Calculated properties

r²SCAN run on Si2CN4 [Aea2], Co on Si's site (remark: this charge state isn't settled) finished: d_min(Co–N), q = +2 = 1.72 Å, off-center distance of the Co dopant, charge state +2 = 0.08 Å, d_min(Co–N), q = +1 = 1.73 Å, off-center distance of the Co dopant, charge state +1 = 0.07 Å